First-principles data

- near-interfacial V_O defect with one N atom added, a-HfO₂ on a-InGa₃Zn₂O₈, within non-crystalline HfO₂, 2.0 Å from interface no. 1: HSE06 (remark: one site in one model; one charge is only metastable; the defect moves or rebonds away from this site; includes a wider rearrangement of the stack; this method missed its lab check) Et − Ev (+4/+3), a-InGa₃Zn₂O₈ 3.08 eV, Et − Ev (+3/+2), a-InGa₃Zn₂O₈ 3.36 eV
- interstitial Ga near the a-Al₂O₃/a-InGa₃Zn₂O₈ interface, 6.8 Å into the amorphous InGa3Zn2O8 from interface 1, bonded to 4 O at charge +3, bonded to 1 In + 3 O at charge +1: HISS (remark: one site in one model; a metastable level in HSE06; includes a wider rearrangement of the stack; not converged with the cell's size; the same calculation in HSE06 missed its lab check) Et − Ev (+2/+1), a-InGa₃Zn₂O₈ 2.12 eV